Simulation summary

Crystal	Space group	System	Method	Remark	Result
ordered Ge0.125Si0.875	R3, #146	biaxial ε∥ = -4.5%, (0001) plane	Tersoff (force field)	-	energy relative to the unstrained cell 38.75 meV/atom; mean in-plane stress, positive in tension -7.532 GPa
ordered ZnSn0.5Si0.25Ge0.25N2	P1, #1	(001) plane strained biaxially by -3%, remaining dimensions unchanged	SevenNet-0 (machine-learned potential)	-	energy relative to the unstrained cell 26.96 meV/atom; mean in-plane stress, positive in tension -12.24 GPa
Cs2Sn4Cl5Br5	Cm	+1.2% uniaxial strain along [100]	PET-OMAD-S (machine-learned potential)	-	energy relative to the unstrained cell 0.561 meV/atom; uniaxial stress, positive in tension 0.315 GPa
Cs4ZnCl6	Im-3m, #229	uniaxial strain ∥ [001]: -1.5%	GGA-PBEsol	-	energy relative to the unstrained cell 0.623 meV/atom; uniaxial stress, positive in tension -0.233 GPa
TiNbN2	P4/mmm	+1% uniaxial strain along [100]	MACE-MPA-0 (machine-learned potential)	-	energy relative to the unstrained cell 0.715 meV/atom; uniaxial stress, positive in tension 2.222 GPa
Mn3PtN	P-4m2	-2.4% biaxial strain in the (001) plane	PET-OMat-S (machine-learned potential)	doubtful	energy relative to the unstrained cell 9.673 meV/atom; mean in-plane stress, positive in tension -5.055 GPa
PbSi5C6	P3m1, #156	biaxial ε∥ = -3.6%, (0001) plane	PET-OMat-S (machine-learned potential)	-	energy relative to the unstrained cell 45.01 meV/atom; mean in-plane stress, positive in tension -18.52 GPa
Ba2YInSe5	Cmc21, #36	biaxial ε∥ = +4.5%, (001) plane	PET-OMat-S (machine-learned potential)	-	energy relative to the unstrained cell 19.69 meV/atom; mean in-plane stress, positive in tension 2.183 GPa
CuPt-ordered Ga0.5Al0.5As	R3m, #160	biaxial ε∥ = +2%, (0001) plane	PET-MAD-S 1.6 (machine-learned potential)	-	energy relative to the unstrained cell 8.564 meV/atom; mean in-plane stress, positive in tension 2.884 GPa
Mg2Cd2SeTe3	Cm	+1.6% uniaxial strain along [001], other dimensions held	PET-OMAD-S+D3(BJ) (machine-learned potential)	-	energy relative to the unstrained cell 1.392 meV/atom; uniaxial stress, positive in tension 0.898 GPa
Ru7Rh	Amm2	+2.4% shear strain between [001] and [100]	CHGNet 0.3.0 (machine-learned potential)	-	energy relative to the unstrained cell 1.642 meV/atom; shear stress 1.510 GPa
Zn3SSeTe	P3m1	+0.75% biaxial strain in the (0001) plane	PET-OMat-S (machine-learned potential)	-	energy relative to the unstrained cell 0.875 meV/atom; mean in-plane stress, positive in tension 0.766 GPa